First-principles data

Crystal  Space group  Case  Theory  Remark  Result
otherwise H-covered InN(0001)  -  reaction Ga(CH3)3(g) + NH2* → NH(Ga(CH3)2)* + CH4(g) (exchange with a surface group; the two bonds swap partners) at a surface In atom, H on three top atoms in four, a neighbouring In bears H, 1.30 nm² cell  rev-vdW-DF2//r2SCAN+rVV10  not checked against measurements; other bonds change too; the surface rearranged as it relaxed  reaction energy (from the separated reactants to the separated products) -0.60 eV; reaction energy (from the separated reactants to the adsorbed products, before desorption) -0.72 eV; desorption energy of the gaseous product 0.11 eV
clean anatase TiO2(101) surface  -  surface Ti atom (bonded to H and 5 O; 0.7 Å below the adsorbate-free surface's top heavy atom) beside the adsorbed product of the step SiH3* → SiH2* + H* (earlier: SiH3(NiPr2) dissociates at its bond to NiPr2), coverage 0.86 per nm²  PBEsol ΔSCF on r2SCAN+rVV10 geometries  its lab check passed, but had no case like this; its calibration, in a metal, may not carry over; the product may have lower forms; less sure, as electrons probably drifted into a level that the hole pulls down; less sure for a transition metal in a compound  core-level Ti 2p3/2 binding energy (from the vacuum level of the adsorbate-free surface, calibrated to one measured line) 462.38 eV
diffusion of the Al self-interstitial along the coincidence interface of RuAl(110) with Ti(0001)  -  matched at 10:18 surface cells, rotated by 5.3°, Ti strained by -2.2% and -4.2%  RPBE  the same calculation in r2SCAN missed its lab check; an idealized interface; metastable, as the host can rebuild around the defect; a path might leave an antisite behind; may depend on the cell's width; the defect's lowest form includes an antisite, and might come apart  migration barrier in the easiest direction minus the bulk's 1.64 eV; migration barrier in the easiest direction minus the bulk's, plus the segregation energy -0.16 eV
S monomer on Mo(100)  -  -  transition-state theory on r2SCAN+rVV10 with PBEsol's prefactor  this method missed its lab check on barriers; the slab's magnetism may be an artefact  rate per path of hopping in the easiest direction (25 °C) 7.1e-05 s⁻¹; rate per path of hopping in the easiest direction (100 °C) 0.18 s⁻¹; rate per path of hopping in the easiest direction (250 °C) 1400 s⁻¹; rate per path of hopping in the easiest direction (400 °C) 190000 s⁻¹
post-reaction complex of the ligand exchange InF3 + GeH4 → InHF2 + GeH3F in the gas phase  -  singlet  PBE0-D3(BJ)//ωB97X-D3(BJ)  not checked against measurements  enthalpy at 298 K relative to the separated reactants -105.6 kJ/mol
acid hydrolysis of the Si-C bond of SiF3-CH2Cl by H3O⁺ in water (cluster model of an as-deposited or plasma-treated low-k film)  -  3 further explicit waters, etchant at 1 mol/L, associative path  DLPNO-CCSD(T)/CBS//B3LYP-D4 plus ωB97M-V/SMD solvation  this method missed its lab check; probably too high, as the hydronium must stay beside the bond  Gibbs energy barrier at 25 °C (largest rise from the reactants or any minimum reached first) 194.4 kJ/mol; log10 of the Eyring rate per bond in s⁻¹ (25 °C, 1 mol/L of etchant) -21.3
HfZrO4  Pc  Mn on Hf's site, polar orthorhombic phase, Hf and Zr in alternate (001) planes, charge +1, spin 2, about C1 symmetry, nucleus: Zr with 7 O at 2.02 to 2.33 Å, 3.28 Å from the atom with the most spin  DD-PBE0 on HSE06 geometries  not checked against measurements; a state with opposed spins is lower; the ground state is unsure; the sign means little, as η is near 1  quadrupole coupling eQVzz/h of ⁹¹Zr 26.1 MHz
In-Ga-O in the amorphous phase (In:Ga at. ratio 1:5)  -  In atom (bonded to 4 O at 2.02 to 2.08 Å), defect-free, quenched sample 8  LAK on r2SCAN geometries  such values missed their lab check, which had only other elements; a learned potential made the glass  quadrupole coupling C_Q of ¹¹⁵In 228 MHz
H–Ge(100)-2×1 (two H per dimer, one on each Ge)  -  ordered monolayer of the alkene C13H27N (Ge-H* + R-CH=CH2 → Ge-CH2CH2R*, R = 11-aminoundecyl), 3.13 molecules per nm², 1 per cell  rev-vdW-DF2  this kind of calculation missed its lab check  monolayer thickness (from the uncoated surface's top atom to the molecules', not counting H) 10.4 Å
amorphous InGaZnO_x (In/Ga/Zn molar ratio 2/3/1)  -  Ga atom (with a share of the trapped electrons; neighbours O at 1.83, 1.90 and 1.90 Å; nearest metal In at 2.59 Å; 2.18 Å from the defect) at an O vacancy (charge 0; the missing O was bonded to 2 In, 1 Ga and 1 Zn; nearest metals In at 1.9 Å, Ga at 2.2 Å, Zn at 2.4 Å, In at 2.8 Å and Ga at 3.5 Å)  HSE06 on r2SCAN geometries  such values missed their lab check; a learned potential made the glass  quadrupole coupling C_Q of ⁷¹Ga -16.9 MHz; field-gradient asymmetry η 0.35
bare Ir(111)  -  ordered monolayer of the thiol C6H6S (R-SH → RS* + ½ H2, R = phenyl), 4.49 molecules per nm², 2 per cell  BEEF-vdW on rev-vdW-DF2 geometries  not checked against measurements; a thicker slab probably binds a little more strongly  reaction energy per molecule (from the uncoated surface and the gas, negative if favourable) -1.18 eV
hydroxylated hexagonal La2O3(0001), with 10.0 OH per nm²  -  surface O atom (bonded to H and 2 La, and to Al of the adsorbate; donating an H bond to O; 0.1 Å above the adsorbate-free surface's top heavy atom) beside the adsorbed product of the step O-H* + AlMe2(OiPr) → O-AlMe(OiPr)* + CH4, coverage 0.83 per nm²  PBEsol ΔSCF on r2SCAN+rVV10 geometries  its lab check passed, but had no case like this; one of several forms of this termination; the surface is metastable, as it has a lower form; the substrate's O line converged slowly; the product may have lower forms; a little less sure, as it converged slowly  core-level O 1s binding-energy shift (relative to the substrate's own line) 2.83 eV